Computed values

compound & system & theory & remark & ¹⁷O quadrupolar coupling constant C_Q [MHz] \\
\hline
InGaZnO$_{4}$ (amorphous, low density, 5.24 g/cm³) & O atom (bonded to 2 In, 1 Ga and 1 Zn; 3.03 Å from the defect) at interstitial H (charge +1; as a hydroxyl; nearest metals Ga at 2.3 Å, Zn at 2.6 Å, Zn at 2.8 Å, Ga at 3.3 Å and In at 3.5 Å) & LAK on r²SCAN geometries & such values missed their lab check; a learned potential made the glass; the sign means little, as η is near 1 & 1.62 \\